Calculated properties

SevenNet-l3i5+D3(BJ) (machine-learned potential) predicts that Ca2Cu2ZnO2S2 (I4/mmm) (+1.5% biaxial strain in the (100) plane) has an average volume per atom of 14 Å^3/atom. PET-OMAD-S (machine-learned potential) gives Nb2Rh2TlSb (I-42d) an E_f of -0.3 eV/atom. MACE-MPA-0 (machine-learned potential) predicts that MnNi2Zn (R-3m) (remark: not the ground state) has an E_f of -0.2 eV/atom. vdW-DF-C09 predicts that Ni12AlP3 (P4/mmm) (remark: doubtful: it includes the strain energy of another functional's geometry) has an E_f of -0.4 eV/atom. PET-OMAD-S (machine-learned potential) predicts that Ca3Cu2Cd2P4 (P-3m1) (on the lattice of Ca3Cu2Zn2P4) has a G_H of 51.41 GPa, a Young's modulus (Voigt–Reuss–Hill average) of 130.3 GPa, an elastic constant C11 of 188.9 GPa, an elastic constant C12 of 70.74 GPa, an elastic constant C13 of 59.34 GPa and an elastic constant C33 of 112.8 GPa. DFT-PBEsol predicts that W2CoAg4Cu (P4/mmm) has an average volume per atom of 15 Å^3/atom. PET-OMat-S (machine-learned potential) gives MgGeP2 (Amm2) an average volume per atom of 23 Å^3/atom. PET-OMAD-S (machine-learned potential) gives NaAuI6 (P-1) an average volume per atom of 41 Å^3/atom.